When the (101) surface plane of Ti5Zn4Al intermetallic (#123) (thickness t = 8.3 Å) is calculated with HSE, the WF is 4.0 eV.

When the (100) surface plane of lanthanum palladium gold germanide LaPdAuGe2 (#129) (thickness t = 6.6 Å) is calculated with HSE, the WF is 4.1 eV.

When the (11-20) surface plane of Sr2PdAl intermetallic (#160) (thickness t = 4.4 Å) is calculated with SG4, the WF is 2.7 eV.

When the (001) surface plane of manganese cobalt silicide Mn5Co6Si (#71) (thickness t = 17.8 Å) is calculated with GGA-PBEsol, the WF is 4.9 eV.

We ran HSE on a (11-20)-oriented V4GaGeC2 surface (#187) (thickness t = 4.4 Å) and found that its WF is 3.8 eV.

When the (001) surface plane of zirconium molybdenum silicide ZrMoSi (#62) (thickness t = 12.3 Å) is calculated with optB88-vdW, the WF is 4.4 eV.

When the (10-10) surface plane of YGa3Al2 intermetallic (#164) (thickness t = 11.7 Å) is calculated with HSE, the WF is 4.2 eV.

When a (100) surface slab of MoIr8 intermetallic (approx. thickness: 8 Å, orientation: {110} (parent cubic basis), substitution: Pt for outermost Ir) is calculated with r²SCAN, the WF is 5.2 eV.

When the (110) surface of Sr4ZnIn (P4/mmm) (11.2 Å film) is calculated with GGA-PBEsol, the WF is 2.8 eV.

We ran r²SCAN on the (11-20) surface plane of CaLaPt4In2 intermetallic (#187) (thickness t = 9.2 Å) and found that its WF is 3.7 eV.

When a (001) film of SrPtIn (about 14 Å thick (on the ordered crystal's own axes)) is calculated with HSE, the WF is 3.6 eV.

When the (11-20) surface plane of CoPtNiAl intermetallic (#160) (thickness t = 5.4 Å) is calculated with GGA-PBEsol, the WF is 4.7 eV.

When a (100)-oriented NpAsTe surface (#129) (thickness t = 4.1 Å) is calculated with GGA-PBEsol, the WF is 4.7 eV.

When a (100) surface slab of FeCo2Pt intermetallic (~7 Å thick) is calculated with v2-sregTM, the WF is 4.7 eV.

When the (110) surface plane of Mg2Sc2Cu intermetallic (#139) (thickness t = 9.2 Å) is calculated with HSE, the WF is 3.5 eV.

When the (100) surface plane of AgCu9 intermetallic (#12) (thickness t = 4.0 Å) is calculated with HSE, the WF is 4.1 eV.

We ran HSE on the (100) surface of BaInGa2Ge (C2) (9.7 Å film) and found that its WF is 3.6 eV.

We ran DFT-LDA on the (10-10) surface plane of scandium oxide ScO (#166) (thickness t = 9.5 Å) and found that its WF is 2.7 eV.

When the (110) surface plane of CrNi4 intermetallic (#87) (thickness t = 11.7 Å) is calculated with r²SCAN, the WF is 4.5 eV.

We ran DFT-LDA on the (10-10) surface plane of yttrium zinc gallium germanide Y3ZnGa3Ge2 (#189) (thickness t = 12.2 Å) and found that its WF is 3.3 eV.

When the (001) surface of Mg2Y6C (C2/m) (17.1 Å film) is calculated with r²SCAN, the WF is 3.7 eV.

We ran DFT-LDA on an ultrathin sheet of tantalum molybdenum sulfide TaMoS4 (#7) (thickness of 2 layers) and found that its WF is 6.2 eV.

We ran optB88-vdW on the (100) surface of Ba3Sr2Ca (Cmmm) (9.9 Å film) and found that its WF is 2.4 eV.

We ran HISS+SOC on the (010) surface of Ta3Al (Cmcm) (4.7 Å film) and found that its WF is 4.6 eV.

We ran DFT-LDA on the (001) surface of Ta4NbC4 (I4/m) (6.7 Å film) and found that its WF is 3.6 eV.

When the (101) surface plane of hafnium tantalum silicide HfTa4Si3 (#140) (thickness t = 9.0 Å) is calculated with GGA-PBEsol, the WF is 4.2 eV.

We ran SOGGA on a (110) surface slab of Ti5Ru3 intermetallic (approximately 9 Å thick, with Fe on the outermost Ru sites) and found that its WF is 4.1 eV.

We ran r²SCAN on the (101) surface plane of cobalt silicide Co5Si (#123) (thickness t = 9.9 Å) and found that its WF is 4.4 eV.

We ran MVS on a (001) surface slab of Mg2Pd4Sn3 intermetallic (approximately 9 Å in thickness, {0001}-oriented in the parent hexagonal frame, silicon in place of the outermost tin) (remark: doubtful) and found that its WF is 5.1 eV.

When the (110) surface plane of La2IrPd intermetallic (#123) (thickness t = 5.0 Å) is calculated with r²SCAN, the WF is 2.5 eV.

When a (0001) surface slab of Mg3YSc3 intermetallic (slab thickness of about 13 Å, indexed in the ordered cell, Mg atoms nearest the surface replaced with Zn) is calculated with GGA-PBEsol, the WF is 3.4 eV.

We ran r2SCAN+rVV10 on the (100) surface of Mn2Ga5 (P4/mbm) (4.3 Å film) and found that its WF is 4.3 eV.